r2SCAN gives the point defect W(Cu)× in WPt₂Cu (space group P4/mmm) (32-atom simulation cell) a mean outward shift of the defect site's first shell of neighbours of -0.009 Å and a largest shift of a host atom of 0.038 Å. r2SCAN gives a neutral S vacancy (site 6 of 6) in HgZnS2 (space group Pm) (24-atom cell) a mean outward shift of the defect site's first shell of neighbours of -0.182 Å and a largest shift of a host atom of 1.667 Å. r2SCAN predicts that the point defect Si(Mo)× in MoNi₂Si₂ (space group P4/mbm) (30-atom simulation cell) has a mean outward shift of the defect site's first shell of neighbours of -0.007 Å and a largest shift of a host atom of 0.060 Å. r2SCAN+rVV10 predicts that a neutral Co vacancy in NbCoTe2 (space group P3m1) (36-atom cell) has a mean outward shift of the defect site's first shell of neighbours of -0.073 Å and a largest shift of a host atom of 0.124 Å.